With ωB97X-D3(BJ), we obtain for gaseous YH(vinyl)2⁻ (doublet, anion of: hydridodivinylyttrium) a q_Hirshfeld(Y) of 0.10 e, a partial charge (Hirshfeld) of the lone H on central Y of -0.29 e, a Hirshfeld charge on each vinyl ligand of -0.40 e, a Hirshfeld Nα − Nβ for the Y atom of 0.90, a Hirshfeld spin density on the terminal H of the central Y atom of 0.01 and a Hirshfeld spin population on each vinyl ligand of 0.05. With ωB97X-D3(BJ), we obtain for gaseous YCl2(NCO) (name: dichloro(isocyanato)yttrium) a q_Hirshfeld(Y) of 0.97 e, a q_Hirshfeld per Cl atom of -0.30 e and a Hirshfeld charge on the isocyanato ligand of -0.38 e. Calculations on gaseous YMe⁺ (doublet, cation of: methylyttrium) with ωB97X-D3(BJ) yield a q_Hirshfeld(Y) of 1.14 e, a methyl ligand Hirshfeld charge q(Me) of -0.14 e, a Hirshfeld Nα − Nβ for the Y atom of 0.97 and a Hirshfeld spin population of the methyl group of 0.03. With ωB97X-D3(BJ), we obtain for gaseous YCl2(OEt) (name: dichloro(ethoxo)yttrium) a q_Hirshfeld(Y) of 0.91 e, a q_Hirshfeld per Cl atom of -0.33 e and a Hirshfeld group charge q(OEt) of -0.26 e. With ωB97X-D3(BJ), we obtain for gaseous YF2⁺ (singlet, cation of: yttrium difluoride) a q_Hirshfeld(Y) of 1.57 e and a q_Hirshfeld per F atom of -0.28 e. With ωB97X-D3(BJ), we obtain for gaseous YCl2(NEtMe) (name: dichloro(ethylmethylamido)yttrium) a q_Hirshfeld(Y) of 0.82 e, a q_Hirshfeld per Cl atom of -0.33 e and a Hirshfeld charge of the ethylmethylamido group of -0.17 e. With ωB97X-D3(BJ), we obtain for gaseous YO(OH)⁺ (doublet, cation of: hydroxooxoyttrium) a q_Hirshfeld(Y) of 1.44 e, a partial charge (Hirshfeld) of the lone O on central Y of -0.26 e, a hydroxo ligand Hirshfeld charge q(OH) of -0.18 e, a Hirshfeld Nα − Nβ for the Y atom of 0.04, a Hirshfeld spin density on the terminal O of the central Y atom of 0.94 and a Hirshfeld spin population of the OH ligand of 0.02. Calculations on gaseous YCl3⁺ (doublet, cation of: yttrium trichloride) with ωB97X-D3(BJ) yield a q_Hirshfeld(Y) of 1.11 e, a least positive Hirshfeld charge at a single Cl center of -0.17 e, a Hirshfeld charge of the most positive chlorine atom of 0.03 e, a Hirshfeld Nα − Nβ for the Y atom of 0.00, a lowest integrated spin density on a single Cl atom (Hirshfeld partitioning) of 0.00 and a maximum Hirshfeld Nα − Nβ on one Cl atom of 0.50. Calculations on gaseous YBr2⁺ (singlet, cation of: yttrium dibromide) with ωB97X-D3(BJ) yield a q_Hirshfeld(Y) of 1.21 e and a q_Hirshfeld per Br atom of -0.10 e. With ωB97X-D3(BJ), we obtain for gaseous YEtCl2⁻ (doublet, rearranged, anion of: dichloro(ethyl)yttrium) a q_Hirshfeld(Y) of 0.19 e, a q_Hirshfeld per Cl atom of -0.39 e, a Hirshfeld Nα − Nβ for the Y atom of 0.93 and a Hirshfeld spin density on each chlorine atom of 0.02. Calculations on gaseous Y(OMe)2⁺ (singlet, cation of: dimethoxoyttrium) with ωB97X-D3(BJ) yield a q_Hirshfeld(Y) of 1.38 e and a Hirshfeld charge on each methoxy ligand of -0.19 e. With ωB97X-D3(BJ), we obtain for gaseous Y(OH)3 (name: trihydroxoyttrium) a q_Hirshfeld(Y) of 0.99 e and a Hirshfeld (stockholder) charge on each hydroxo group of -0.33 e. Calculations on gaseous YH2(NH2) (name: amidodihydridoyttrium) with ωB97X-D3(BJ) yield a q_Hirshfeld(Y) of 0.82 e, a q_Hirshfeld of each terminal H on the central Y of -0.28 e and a Hirshfeld charge of the amido ligand of -0.26 e. With ωB97X-D3(BJ), we obtain for gaseous YCl3(CO)⁺ (doublet, cation of: carbonyltrichloroyttrium) a q_Hirshfeld(Y) of 0.91 e, a least positive Hirshfeld charge at a single Cl center of -0.19 e, a Hirshfeld charge of the most positive chlorine atom of 0.01 e, a Hirshfeld (stockholder) charge of bound CO of 0.26 e, a Hirshfeld Nα − Nβ for the Y atom of 0.01 and a lowest integrated spin density on a single Cl atom (Hirshfeld partitioning) of 0.00. Calculations on gaseous Y(NH2)3⁻ (doublet, anion of: triamidoyttrium) with ωB97X-D3(BJ) yield a q_Hirshfeld(Y) of 0.12 e, a q_Hirshfeld per amido ligand of -0.37 e, a Hirshfeld Nα − Nβ for the Y atom of 0.91 and a Hirshfeld spin population of each amido (NH₂) group of 0.03. Calculations on gaseous YOCl (name: chlorooxoyttrium) with ωB97X-D3(BJ) yield a q_Hirshfeld(Y) of 0.98 e, a q_Hirshfeld(O) of -0.61 e and a q_Hirshfeld(Cl) of -0.37 e.